DFT-HSE06 run on (101̄0) NiTaSi surface (P6̄2m, hexagonal), 5.3 Å film finished: work function = 3.86 eV
DFT-HSE06 run on (010) WSi₂C₃ surface (Imm2, orthorhombic), 4.8 Å film finished: work function = 5.50 eV
r2SCAN+rVV10 run on MgYTl, (10-10) film, about 13 Å thick, with In for the outermost Tl finished: work function = 3.55 eV
HSEsol run on SrTl3, (111) film, about 8 Å thick, with Ba for the outermost Sr finished: work function = 2.86 eV
r2SCAN+D3(BJ) run on (001) Ta₂Y₂C₃ surface (C2/m, monoclinic), 10.9 Å film finished: work function = 3.91 eV
DFT-PBEsol run on (112̄0) ordered In₀.₇₅Ga₀.₂₅N surface (R3̄m, rhombohedral), 4.8 Å film (remark: doubtful) finished: work function = 4.63 eV
OFR2 run on (110) SnAg₄Au₄ surface (I4/mmm, tetragonal), 18.9 Å film finished: work function = 4.47 eV
DFT-PBEsol run on (001) Co₃Hf₂Si₄ surface (P2₁/c, monoclinic), 7.2 Å film finished: work function = 4.53 eV
MS-B86bl run on Sc2Zn3Al (P63/mmc), (10-10) surface, 13.6 Å film finished: work function = 3.35 eV
DFT-r2SCAN run on (010) PtSbSe surface (Pmn2₁, orthorhombic), 5.2 Å film finished: work function = 4.17 eV
DFT-PBEsol run on (110) Cu₂NiIr surface (P4mm, tetragonal), 9.2 Å film finished: work function = 5.13 eV
DFT-r2SCAN run on beta-H₂CoO₂, two-dimensional (2D) nanosheet, 1 layer finished: work function = 1.79 eV